compound; space group; case; theory; remark; result
h-boron nitride; -; pair made of hydrogen in an interstitial position and magnesium replacing boron, at the measured lattice, charge +1, spin 1/2, about C1 symmetry, nucleus: N with 3 B at 1.44 to 1.45 Å, 2.42 Å from the atom with the most spin; DFT-HSE06; -; "isotropic ¹⁴N hfcc 6.23 MHz; ¹⁴N anisotropic hyperfine constant b (A∥ = a + 2b) 2.40 MHz; ¹⁴N quadrupole coupling constant e²qQ/h 0.29 MHz; η_Q 0.78; Voronoi atomic spin population ρ 0.040 electrons; local s-channel spin population (PAW-sphere projection) 0.003 electrons"
reaction Pt(CH3)2(cod)(g) + 1/2 CH3OH(g) → Pt(s) + 5 C2H2(g) + 1/2 CO(g) + 5 H2(g); -; cod: 1,5-cyclooctadiene; CCSD(T) with measured sublimation enthalpies; -; ΔH_298K for the reaction 11.06 eV
NiO(100) at zero adsorbate coverage; -; reaction Ni* + 2 HCl(g) + 2 NH3(g) → Ni vacancy holding 2 H + NiCl2(NH3)2(g) at a top Ni atom (originally bonded to 5 O), A = 1.38 nm² per surface cell; HSE06-D3(BJ)//r2SCAN+rVV10; "not checked against measurements; another spin state is close in energy"; overall ΔE per removed atom -1.53 eV
dipalladium silicide; P6̄2m, No. 189; diffusion of interstitial chlorine, Cl displacing Pd from its site, fast direction (near-isotropic), Cl₂ at 1 bar, dilute, no compound formed; RPBE + harmonic transition-state theory on rescaled r2SCAN geometries and vibrations; "not checked against measurements; the whole cell distorts at a saddle, so it may depend much on the cell's size; the small cell strains the saddle, raising its energy; the barrier within one plane is at rougher settings; one hop wasn't confirmed by a DFT saddle, so a barrier may be higher; a lower path may have been missed"; "log10 P (permeability in atoms/m/s, T = 100 °C) -40.7; log10 P (permeability in atoms/m/s, T = 400 °C) -14.7; log10 P (permeability in atoms/m/s, T = 800 °C) -2.3"
RuCp2 adsorbed on Al-terminated RuAl(100) precovered with 3.1 CH3CH(CH2)CH3 per nm²; -; lateral cell area: 1.61 nm²; optB88-vdW//rev-vdW-DF2; the same calculation in rev-vdW-DF2 missed its lab check on clean surfaces; "adsorption energy, with more negative values meaning stronger binding -0.88 eV; adsorption energy difference from the bare surface (positive if weaker) -0.25 eV"
(111) facet of SrF₂; -; reaction Sr(CO)2* + 2 F* → Sr vacancy + SrF2(CO)2(g) at a top Sr atom (originally bonded to 7 F), A = 1.29 nm² per surface cell; HSE06-D3(BJ)//r2SCAN+rVV10; "not checked against measurements; a state may be metastable"; E_des of the etch product 4.64 eV
Si(111), with one OH on each top Si atom; -; band of the O-H stretch of OH bonded to Hf and Si (2 modes per cell) at the reacting site after the step O-H* + HfCl4 → O-HfCl3* + HCl, 1.2 nm² cell; r2SCAN+rVV10; "an idealized termination; the product may have lower forms"; "average length of the bonds undergoing the stretching vibration 0.970 Å; interatomic force constant along the bond axis, from the Cartesian Hessian 46.1 eV/Å²"
oxygen diffusion from below toward the Pd(111) surface; -; 10.1 O/nm² adlayer (6/cell), weakest-bound atom, 2.15–4.3 Å deep → subsurface ≤ 2.15 Å deep, most stable site of each range, rest on the surface; RPBE on rescaled rev-vdW-DF2 geometries; "not checked against measurements; the saddle leads to a state with another adatom moved"; effective barrier for the overall process, ZPE not included 0.42 eV